{"formula": "orthorhombic Y₃Ti₂Al₉", "sg": "Immm", "xc": "r2SCAN", "DOS at EF [per eV per atom]": 0.36}
{"formula": "hexagonal V₄C₂SbAs", "sg": "P6̄m2", "xc": "r2SCAN", "DOS at EF [per eV per atom]": 0.40}
{"formula": "orthorhombic Nb₆V₃Ni₃C₂", "sg": "Imm2", "xc": "r2SCAN", "DOS at EF [per eV per atom]": 0.60}
{"formula": "monoclinic Zr₄Zn₂In", "sg": "Cc", "xc": "r2SCAN", "DOS at EF [per eV per atom]": 0.61}
{"formula": "LaZn2In2", "sg": "I4/mmm", "xc": "r2SCAN", "DOS at EF [per eV per atom]": 0.29}
{"formula": "Y8As3PTe4", "sg": "R-3m", "xc": "r2SCAN+rVV10", "DOS at EF [per eV per atom]": 0.40}
{"formula": "Ag2Ta3TeS6", "sg": "Amm2", "xc": "r2SCAN", "DOS at EF [per eV per atom]": 0.28}
{"formula": "rhombohedral Ba₂Pd₂Cu₁₅", "sg": "R3̄m", "xc": "r2SCAN", "DOS at EF [per eV per atom]": 0.30}
{"formula": "tetragonal ordered Ba₀.₂Ca₀.₈Au", "sg": "P4/mmm", "xc": "r2SCAN", "DOS at EF [per eV per atom]": 0.63}
{"formula": "hexagonal Y₆RhIn₂", "sg": "P6̄2m", "xc": "r2SCAN", "DOS at EF [per eV per atom]": 0.85}
{"formula": "Rh2PtSb", "sg": "P4/mmm", "xc": "r2SCAN", "DOS at EF [per eV per atom]": 0.66}
{"formula": "tetragonal Mg₂CuAu₉", "sg": "P4/mmm", "xc": "r2SCAN", "DOS at EF [per eV per atom]": 0.29}